First-principles data

Formula & Case & Functional & Remark & 0 K dissociation energy [eV] \\
\hline
Ni(CO)2⁺ + PH3 dissociation channel of isolated Ni(CO)2(PH3)⁺ & - & ωB97M-V//ωB97X-D3(BJ) & not checked against measurements; unsure, as CCSD(T) disagrees; the double hybrid and the other functionals disagree & 1.42 \\
the gas-phase dissociation TeOBr⁻ → TeO⁻ + Br & - & ωB97M-V//ωB97X-D3(BJ) & not checked against measurements; a ground state's spin is unsure & 2.51 \\
the gas-phase dissociation Pb(OH)2⁺ → Pb(OH)⁺ + OH & - & ωB97M-V//ωB97X-D3(BJ) & not checked against measurements & 0.84 \\
the gas-phase dissociation BCl2(NMe2)⁻ → BCl(NMe2)⁻ + Cl & - & ωB97M-V//ωB97X-D3(BJ) & not checked against measurements; the ion is at best metastable; a dipole-bound anion wouldn't show in this basis & 3.91 \\
gas-phase dissociation GaMe(dmae)⁺ → GaMe + dmae⁺ (rearranged) & dmae: 2-dimethylaminoethoxo & ωB97M-V//ωB97X-D3(BJ) & not checked against measurements & 2.50 \\
gas-phase reaction YH2(NH2)⁻ → YH2⁻ + NH2 & - & ωB97M-V//ωB97X-D3(BJ) & not checked against measurements & 4.06 \\
Li⁻ formation from gas-phase LiCl⁻ by chlorine atom loss & - & ωB97M-V//ωB97X-D3(BJ) & not checked against measurements & 4.80 \\
the gas-phase dissociation Te(OH)⁻ → Te + OH⁻ & - & ωB97M-V//ωB97X-D3(BJ) & not checked against measurements & 2.68 \\
gas-phase reaction HfCl3(OCH2CF3)⁻ → HfCl2(OCH2CF3)⁻ + Cl & - & ωB97M-V//ωB97X-D3(BJ) & not checked against measurements & 5.02 \\
gas-phase dissociation SiCl3(OiPr)⁻ → SiCl3⁻ + OiPr & - & ωB97M-V//ωB97X-D3(BJ) & not checked against measurements & 2.44 \\
Cl⁻ formation from gas-phase IrCl(CO)3⁻ by neutral loss of Ir(CO)3 & - & ωB97M-V//ωB97X-D3(BJ) & not checked against measurements & 1.96 \\
gas-phase dissociation ZnEt(iBu)⁺ → Zn(iBu)⁺ + C2H5 & - & ωB97M-V//ωB97X-D3(BJ) & not checked against measurements & 1.51 \\
gas-phase dissociation RhCp(CO)(CNMe)⁻ → RhCp(CO)⁻ + CNMe & CNMe: methyl isocyanide & ωB97M-V//ωB97X-D3(BJ) & not checked against measurements & 0.82 \\
gas-phase S atom loss from CdS⁺ to form Cd⁺ & - & ωB97M-V//ωB97X-D3(BJ) & not checked against measurements & 1.79 \\
the gas-phase dissociation SnCl3(NSi2H6)⁻ → SnCl3 + NSi2H6⁻ & - & ωB97M-V//ωB97X-D3(BJ) & not checked against measurements & 2.64 \\
gas-phase dissociation MoMeCl5⁻ → MoMeCl4 + Cl⁻ & - & ωB97M-V//ωB97X-D3(BJ) & not checked against measurements; far from the other functionals & 1.99 \\